Simulation summary

DFT-LDA predicts that rutile TiO2 with 4 interstitial H and 1 Ti vacancy in 8 formula units (lowest arrangement found, stress-free, space group P1, the ideal rutile cell's axes a ≤ b, single domain at 0 K and fixed strain) (remark: the same calculation in r2SCAN+rVV10 missed its lab check; undoped rutile TiO2 comes out much too soft) has a secant permittivity along b between ±1 MV/cm of 84.2, a ΔP_b at 1 MV/cm (stiffer polarity) of 6.49 μC/cm2, a dielectric energy density at 1 MV/cm applied in the less easily polarised sense of the b axis of 3.11 J/cm³, a field-induced polarization at 1 MV/cm along b in the softer sense of 8.24 μC/cm2 and a volumetric capacitive energy density at 1 MV cm⁻¹ along b, for the field sign giving the larger induced polarization of 4.23 J/cm³. r²SCAN+rVV10 with PBEsol's Born charges and ε∞ predicts that CaTiO3 perovskite ((001) film clamped to the lattice of LaNiO3, space group P21/m, pseudocubic axes a ≤ b, single domain at 0 K and fixed strain) (remark: this method missed its lab check; r2SCAN+rVV10 overestimates undoped CaTiO3's permittivity) has an out-of-plane ε_r between E = −1 and +1 MV/cm of 192, a field-induced polarization perpendicular to the film at 1 MV/cm of 16.94 μC/cm2 and a volumetric energy storage density (ESD) at 1 MV/cm applied across the film thickness of 5.72 J/cm³. r²SCAN+rVV10 with PBEsol's Born charges and ε∞ gives SrZrO3 perovskite ((110) film at -2% biaxial strain, space group Pnma, pseudocubic axes a ≤ b, single domain at 0 K and fixed strain) (remark: not checked against measurements) an out-of-plane ε_r between E = −1 and +1 MV/cm of 34.0, a field-induced polarization perpendicular to the film at 1 MV/cm of 2.93 μC/cm2 and a volumetric energy storage density (ESD) at 1 MV/cm applied across the film thickness of 1.46 J/cm³. DFT (PBEsol) predicts that BaSnO3 perovskite ((001) film at +2% biaxial strain, space group Fmmm, pseudocubic axes a ≤ b, single domain at 0 K and fixed strain) (remark: not checked against measurements; its symmetry isn't settled; the gap is narrow, which makes responses unsure) has an out-of-plane ε_r between E = −1 and +1 MV/cm of 19.7, a field-induced polarization perpendicular to the film at 1 MV/cm of 1.66 μC/cm2 and a volumetric energy storage density (ESD) at 1 MV/cm applied across the film thickness of 0.83 J/cm³. DFT (PBEsol) gives Si-doped rutile TiO2 (1 Si replacing Ti in 8 formula units) ((001) film at 0% biaxial strain, space group C2/m, the ideal rutile cell's axes a ≤ b, single domain at 0 K and fixed strain) (remark: the same calculation in r2SCAN+rVV10 missed its lab check; undoped rutile TiO2 comes out much too soft) an out-of-plane ε_r between E = −1 and +1 MV/cm of 137, a field-induced polarization perpendicular to the film at 1 MV/cm of 12.04 μC/cm2 and a volumetric energy storage density (ESD) at 1 MV/cm applied across the film thickness of 5.73 J/cm³. DFT (PBEsol) gives Hf-doped rutile TiO2 (2 Hf replacing Ti in 8 formula units) (one quasi-random cell, stress-free, space group P1, the ideal rutile cell's axes a ≤ b, single domain at 0 K and fixed strain) (remark: the same calculation in r2SCAN+rVV10 missed its lab check; the cell is polar, so this may be a frozen ferroelectric's response; undoped rutile TiO2 comes out much too soft) an effective dielectric constant along the c axis over a ±1 MV/cm field range of 102, a polarization change ΔP from 0 to 1 MV/cm along the stiffer of the ±c directions of 8.76 μC/cm2, a stored energy density at 1 MV/cm along c (stiffer field polarity) of 4.36 J/cm³, a change in c-axis polarization on applying 1 MV/cm along c with the softer polarity of 9.07 μC/cm2 and a stored energy density at 1 MV/cm along c (softer field polarity) of 4.59 J/cm³. DFT (PBEsol) predicts that an anatase cell of 8 TiO2 units with 4 of its titanium atoms replaced by tin (one quasi-random cell, stress-free, space group P2221, the ideal anatase cell's axes a ≤ b, single domain at 0 K and fixed strain) (remark: the same calculation in r2SCAN+rVV10 missed its lab check) has a secant permittivity along b between ±1 MV/cm of 58.3, an induced polarisation along the b axis at 1 MV/cm of 5.07 μC/cm2 and an energy storage density at 1 MV/cm along b of 2.04 J/cm³. DFT (PBEsol) gives a (111)-stacked superlattice of perovskite-structured SrTiO3 and SrSnO3 (1 and 1 cation planes in turn, stress-free, space group P21/c, pseudocubic axes a ≤ b ≤ c, single domain at 0 K and fixed strain) (remark: the same calculation in r2SCAN+rVV10 missed its lab check; omits the quantum motion that keeps real SrTiO3 non-polar) a mean out-of-plane relative permittivity over a field sweep of ±1 MV cm⁻¹ of 29.5, a polarization change ΔP_⊥ under 1 MV/cm applied normal to the layers of 2.52 μC/cm2 and an energy-storage density W at E = 1 MV/cm (E ⊥ layers) of 1.26 J/cm³. DFT-LDA predicts that rutile TiO2 with 2 Al for Ti and 1 O vacancy in 8 formula units (lowest arrangement found, (101) film strained 50% of the way to the lattice of MoO2, space group P1, the ideal rutile cell's axes, single domain at 0 K and fixed strain) (remark: the same calculation in r2SCAN+rVV10 missed its lab check; undoped rutile TiO2 comes out much too soft) has an out-of-plane ε_r between E = −1 and +1 MV/cm of 60.6, a P_ind normal to the film (E = 1 MV/cm, stiffer sense) of 5.20 μC/cm2 and an out-of-plane energy storage density at 1 MV/cm (stiffer polarity) of 2.55 J/cm³. DFT (PBEsol) gives Ge-doped rutile TiO2 (1 Ge replacing Ti in 8 formula units) ((110) film at 0% biaxial strain, space group C2/m, the ideal rutile cell's axes a ≤ b, single domain at 0 K and fixed strain) (remark: the same calculation in r2SCAN+rVV10 missed its lab check; for one orientation of the dopants; undoped rutile TiO2 comes out much too soft) an out-of-plane ε_r between E = −1 and +1 MV/cm of 114, a field-induced polarization perpendicular to the film at 1 MV/cm of 10.01 μC/cm2 and a volumetric energy storage density (ESD) at 1 MV/cm applied across the film thickness of 5.44 J/cm³. DFT-LDA predicts that Ruddlesden-Popper Ca3Hf2O7 ((001) film at 0% biaxial strain, space group Cmc21, the ideal Ruddlesden-Popper cell's axes a ≤ b, single domain at 0 K and fixed strain) (remark: not checked against measurements) has an out-of-plane ε_r between E = −1 and +1 MV/cm of 20.7, a field-induced polarization perpendicular to the film at 1 MV/cm of 1.74 μC/cm2 and a volumetric energy storage density (ESD) at 1 MV/cm applied across the film thickness of 0.88 J/cm³. DFT-LDA gives a (101) superlattice of rutile TiO2 and SiO2 (2 and 1 cation planes in turn, stress-free, space group P21/c, the ideal rutile cell's axes, single domain at 0 K and fixed strain) (remark: the same calculation in r2SCAN+rVV10 missed its lab check; undoped rutile TiO2 comes out much too soft) a mean out-of-plane relative permittivity over a field sweep of ±1 MV cm⁻¹ of 35.5, a polarization change ΔP_⊥ under 1 MV/cm applied normal to the layers of 3.05 μC/cm2 and an energy-storage density W at E = 1 MV/cm (E ⊥ layers) of 1.53 J/cm³. DFT-LDA predicts that rutile TiO2 with 2 P for Ti and 2 N for O in 8 formula units (lowest arrangement found, stress-free, space group C2, the ideal rutile cell's axes a ≤ b, single domain at 0 K and fixed strain) (remark: the same calculation in r2SCAN+rVV10 missed its lab check; the rutile cell is partly reconstructed; the cell is polar, so this may be a frozen ferroelectric's response; undoped rutile TiO2 comes out much too soft) has an effective dielectric constant along the c axis over a ±1 MV/cm field range of 51.9, an induced polarisation along the c axis at 1 MV/cm of 4.51 μC/cm2 and a charged energy density for a c-axis field of 1 MV/cm of 2.24 J/cm³. DFT (PBEsol) gives a perovskite cell of 8 SrTiO3 units with co-substitution of 4 Sr by Y and 4 Ti by Al (one quasi-random cell, stress-free, space group P1, pseudocubic axes a ≤ b ≤ c, single domain at 0 K and fixed strain) (remark: the same calculation in r2SCAN+rVV10 missed its lab check; the cell is polar, so this may be a frozen ferroelectric's response; omits the quantum motion that keeps real SrTiO3 non-polar) a dielectric constant along a between fields of ±1 MV/cm of 51.2, an induced polarization along the a axis at 1 MV/cm for the stiffer field polarity of 4.44 μC/cm2, a W_st (1 MV/cm, E ∥ a, stiffer sense) of 2.14 J/cm³, a polarization change ΔP along a under 1 MV/cm applied in the dielectrically softer sense of 4.45 μC/cm2 and a W_st (1 MV/cm, E ∥ a, softer sense) of 2.13 J/cm³. r²SCAN+rVV10 with PBEsol's Born charges and ε∞ predicts that BaTiO3 perovskite ((001) film at 0% biaxial strain, space group R3m, pseudocubic axes a ≤ b, single domain at 0 K and fixed strain) (remark: this method missed its lab check; the cell is polar, so this may be a frozen ferroelectric's response) has an out-of-plane ε_r between E = −1 and +1 MV/cm of 52.3, a P_ind normal to the film (E = 1 MV/cm, stiffer sense) of 3.69 μC/cm2 and an out-of-plane energy storage density at 1 MV/cm (stiffer polarity) of 1.77 J/cm³. DFT (PBEsol) predicts that rutile-type TiO2 with 2 substitutional Y on the Ti sublattice and 1 vacancy on the O sublattice per 8-formula-unit cell (lowest arrangement found, (110) film clamped to the lattice of MoO2, space group C2, the ideal rutile cell's axes a ≤ b, single domain at 0 K and fixed strain) (remark: the same calculation in r2SCAN+rVV10 missed its lab check; the rutile cell is partly reconstructed; functionals give different space groups; for one orientation of the dopants; undoped rutile TiO2 comes out much too soft) has an out-of-plane ε_r between E = −1 and +1 MV/cm of 10.3, a field-induced polarization perpendicular to the film at 1 MV/cm of 0.82 μC/cm2 and a volumetric energy storage density (ESD) at 1 MV/cm applied across the film thickness of 0.41 J/cm³. r²SCAN+rVV10 with PBEsol's Born charges and ε∞ predicts that rutile TiO2 with 1 Ge for Ti in 8 formula units ((110) film clamped to the lattice of SnO2, space group P1, the ideal rutile cell's axes a ≤ b, single domain at 0 K and fixed strain) (remark: this method missed its lab check; for one orientation of the dopants; the cell is polar, so this may be a frozen ferroelectric's response; undoped rutile TiO2 comes out much too soft) has an out-of-plane ε_r between E = −1 and +1 MV/cm of 68.2, a P_ind normal to the film (E = 1 MV/cm, stiffer sense) of 5.50 μC/cm2 and an out-of-plane energy storage density at 1 MV/cm (stiffer polarity) of 2.71 J/cm³. DFT (PBEsol) predicts that (Al, F) co-doped rutile TiO2 with 2 Al replacing Ti and 2 F replacing O in 8 formula units (lowest arrangement found, stress-free, space group Cm, the ideal rutile cell's axes a ≤ b, single domain at 0 K and fixed strain) (remark: the same calculation in r2SCAN+rVV10 missed its lab check; undoped rutile TiO2 comes out much too soft) has an effective dielectric constant along the c axis over a ±1 MV/cm field range of 77.4, a polarization change ΔP from 0 to 1 MV/cm along the stiffer of the ±c directions of 6.36 μC/cm2, a stored energy density at 1 MV/cm along c (stiffer field polarity) of 3.08 J/cm³, a change in c-axis polarization on applying 1 MV/cm along c with the softer polarity of 7.17 μC/cm2 and a stored energy density at 1 MV/cm along c (softer field polarity) of 3.58 J/cm³. r²SCAN+rVV10 with PBEsol's Born charges and ε∞ gives perovskite SrTiO3 with 1 Ba for Sr in 4 formula units ((111) film at +2% biaxial strain, space group Pm, pseudocubic axes a ≤ b ≤ c, single domain at 0 K and fixed strain) (remark: this method missed its lab check; for one orientation of the dopants; the cell is polar, so this may be a frozen ferroelectric's response; omits the quantum motion that keeps real SrTiO3 non-polar) an out-of-plane ε_r between E = −1 and +1 MV/cm of 71.3, a P_ind normal to the film (E = 1 MV/cm, stiffer sense) of 6.03 μC/cm2 and an out-of-plane energy storage density at 1 MV/cm (stiffer polarity) of 3.03 J/cm³. DFT-LDA predicts that a (001)-stacked superlattice of perovskite-structured SrTiO3 and BaTiO3 (2 and 2 cation planes in turn, stress-free, space group Cm, pseudocubic axes a ≤ b, single domain at 0 K and fixed strain) (remark: the same calculation in r2SCAN+rVV10 missed its lab check; seems to include a switch that may be irreversible; the cell is polar, so this may be a frozen ferroelectric's response; its symmetry isn't settled; omits the quantum motion that keeps real SrTiO3 non-polar) has a mean out-of-plane relative permittivity over a field sweep of ±1 MV cm⁻¹ of 249, a polarization induced by 1 MV/cm (normal to the layers, in the stiffer sense) of 8.65 μC/cm², an energy density stored at 1 MV/cm (normal to the layers, in the stiffer sense) of 3.68 J/cm³, a polarization induced by 1 MV/cm (normal to the layers, in the softer sense) of 35.34 μC/cm² and an energy density stored at 1 MV/cm (normal to the layers, in the softer sense) of 4.81 J/cm³. DFT-LDA gives a rutile TiO2/SiO2 (001) superlattice (3 and 3 cation planes in turn, stress-free, space group Amm2, the ideal rutile cell's axes a ≤ b, single domain at 0 K and fixed strain) (remark: the same calculation in r2SCAN+rVV10 missed its lab check; the cell is polar, so this may be a frozen ferroelectric's response; undoped rutile TiO2 comes out much too soft) a mean out-of-plane relative permittivity over a field sweep of ±1 MV cm⁻¹ of 21.8, a polarization change ΔP_⊥ under 1 MV/cm applied normal to the layers of 1.84 μC/cm2 and an energy-storage density W at E = 1 MV/cm (E ⊥ layers) of 0.92 J/cm³. r²SCAN+rVV10 with PBEsol's Born charges and ε∞ gives W/N co-substituted anatase TiO2 with 1 W on the Ti sublattice and 2 N on the O sublattice per 8 f.u. (lowest arrangement found, stress-free, space group Cm, the ideal anatase cell's axes a ≤ b, single domain at 0 K and fixed strain) (remark: this method missed its lab check) a secant permittivity along b between ±1 MV/cm of 56.4, a ΔP_b at 1 MV/cm (stiffer polarity) of 4.64 μC/cm2, a dielectric energy density at 1 MV/cm applied in the less easily polarised sense of the b axis of 2.27 J/cm³, a field-induced polarization at 1 MV/cm along b in the softer sense of 5.18 μC/cm2 and a volumetric capacitive energy density at 1 MV cm⁻¹ along b, for the field sign giving the larger induced polarization of 2.63 J/cm³. DFT (PBEsol) gives NaCl-type MgO with 4 Be substituted for Mg per 16 formula units (one quasi-random cell, (001) film at -2% biaxial strain, space group P1, pseudocubic axes a ≤ b, single domain at 0 K and fixed strain) (remark: not checked against measurements; r2SCAN+rVV10 misses the rise in permittivity seen in real (Be,Mg)O films) an out-of-plane ε_r between E = −1 and +1 MV/cm of 12.7, a field-induced polarization perpendicular to the film at 1 MV/cm of 1.04 μC/cm2 and a volumetric energy storage density (ESD) at 1 MV/cm applied across the film thickness of 0.52 J/cm³. DFT-LDA predicts that Sr3Ti2O7:Ba (Ruddlesden-Popper structure, 1 Ba in place of Sr per 2 f.u.) (stress-free, space group Cmmm, the ideal Ruddlesden-Popper cell's axes a ≤ b, single domain at 0 K and fixed strain) (remark: the same calculation in r2SCAN+rVV10 missed its lab check) has a secant permittivity along b between ±1 MV/cm of 112, an induced polarisation along the b axis at 1 MV/cm of 9.85 μC/cm2 and an energy storage density at 1 MV/cm along b of 4.58 J/cm³. DFT (PBEsol) gives perovskite SrTiO3 with 1 In for Ti and 1 interstitial H in 4 formula units (lowest arrangement found, stress-free, space group P1, pseudocubic axes a ≤ b ≤ c, single domain at 0 K and fixed strain) (remark: the same calculation in r2SCAN+rVV10 missed its lab check; the cell is polar, so this may be a frozen ferroelectric's response; omits the quantum motion that keeps real SrTiO3 non-polar) a secant permittivity along b between ±1 MV/cm of 117, a ΔP_b at 1 MV/cm (stiffer polarity) of 9.02 μC/cm2, a dielectric energy density at 1 MV/cm applied in the less easily polarised sense of the b axis of 3.27 J/cm³, a field-induced polarization at 1 MV/cm along b in the softer sense of 11.60 μC/cm2 and a volumetric capacitive energy density at 1 MV cm⁻¹ along b, for the field sign giving the larger induced polarization of 3.76 J/cm³. r²SCAN+rVV10 with PBEsol's Born charges and ε∞ predicts that a (111)-stacked superlattice of perovskite-structured SrTiO3 and CaTiO3 (1 and 1 cation planes in turn, stress-free, space group Pmn21, pseudocubic axes a ≤ b ≤ c, single domain at 0 K and fixed strain) (remark: this method missed its lab check; the cell is polar, so this may be a frozen ferroelectric's response; omits the quantum motion that keeps real SrTiO3 non-polar) has a mean out-of-plane relative permittivity over a field sweep of ±1 MV cm⁻¹ of 222, a polarization induced by 1 MV/cm (normal to the layers, in the stiffer sense) of 12.29 μC/cm², an energy density stored at 1 MV/cm (normal to the layers, in the stiffer sense) of 4.84 J/cm³, a polarization induced by 1 MV/cm (normal to the layers, in the softer sense) of 26.83 μC/cm² and an energy density stored at 1 MV/cm (normal to the layers, in the softer sense) of 14.17 J/cm³. DFT-LDA gives rutile TiO2 with 2 Al for Ti and 1 O vacancy in 8 formula units (lowest arrangement found, (101) film at 0% biaxial strain, space group Cm, the ideal rutile cell's axes, single domain at 0 K and fixed strain) (remark: the same calculation in r2SCAN+rVV10 missed its lab check; undoped rutile TiO2 comes out much too soft) an out-of-plane ε_r between E = −1 and +1 MV/cm of 58.0, a P_ind normal to the film (E = 1 MV/cm, stiffer sense) of 4.96 μC/cm2 and an out-of-plane energy storage density at 1 MV/cm (stiffer polarity) of 2.44 J/cm³. DFT-LDA gives rutile-type TiO2 with 1 substitutional Mg on the Ti sublattice and 1 vacancy on the O sublattice per 8-formula-unit cell (lowest arrangement found, (001) film at +2% biaxial strain, space group Cm, the ideal rutile cell's axes a ≤ b, single domain at 0 K and fixed strain) (remark: the same calculation in r2SCAN+rVV10 missed its lab check; functionals disagree on whether it's polar; undoped rutile TiO2 comes out much too soft) an out-of-plane ε_r between E = −1 and +1 MV/cm of 100, a P_ind normal to the film (E = 1 MV/cm, stiffer sense) of 8.51 μC/cm2 and an out-of-plane energy storage density at 1 MV/cm (stiffer polarity) of 4.08 J/cm³. DFT-LDA gives rutile TiO2 with 2 Al for Ti and 1 O vacancy in 16 formula units (lowest arrangement found, (101) film strained 50% of the way to the lattice of SnO2, space group P1, the ideal rutile cell's axes, single domain at 0 K and fixed strain) (remark: the same calculation in r2SCAN+rVV10 missed its lab check; the rutile cell can't hold a distortion that may lower it; for one orientation of the dopants; seems to include a switch that may be irreversible; the cell is polar, so this may be a frozen ferroelectric's response; undoped rutile TiO2 comes out much too soft) an out-of-plane ε_r between E = −1 and +1 MV/cm of 208, a P_ind normal to the film (E = 1 MV/cm, stiffer sense) of 8.95 μC/cm2 and an out-of-plane energy storage density at 1 MV/cm (stiffer polarity) of 4.09 J/cm³. DFT-LDA gives rutile TiO2 with 2 In for Ti and 2 interstitial H in 8 formula units (lowest arrangement found, stress-free, space group Ima2, the ideal rutile cell's axes a ≤ b, single domain at 0 K and fixed strain) (remark: the same calculation in r2SCAN+rVV10 missed its lab check; undoped rutile TiO2 comes out much too soft) an effective dielectric constant along the c axis over a ±1 MV/cm field range of 41.2, an induced polarisation along the c axis at 1 MV/cm of 3.56 μC/cm2 and a charged energy density for a c-axis field of 1 MV/cm of 1.78 J/cm³. r²SCAN+rVV10 with PBEsol's Born charges and ε∞ gives rock-salt MgO with 4 Be for Mg in 16 formula units (one quasi-random cell, (001) film clamped to the lattice of VN, space group P1, pseudocubic axes a ≤ b, single domain at 0 K and fixed strain) (remark: not checked against measurements; r2SCAN+rVV10 misses the rise in permittivity seen in real (Be,Mg)O films) an out-of-plane ε_r between E = −1 and +1 MV/cm of 11.2, a P_ind normal to the film (E = 1 MV/cm, stiffer sense) of 0.91 μC/cm2 and an out-of-plane energy storage density at 1 MV/cm (stiffer polarity) of 0.45 J/cm³. DFT-LDA gives NdAlO3 perovskite (stress-free, space group R-3c, pseudocubic axes a ≤ b ≤ c, single domain at 0 K and fixed strain) (remark: not checked against measurements; functionals give different space groups) an effective dielectric constant along the c axis over a ±1 MV/cm field range of 22.6, an induced polarisation along the c axis at 1 MV/cm of 1.92 μC/cm2 and a charged energy density for a c-axis field of 1 MV/cm of 0.96 J/cm³.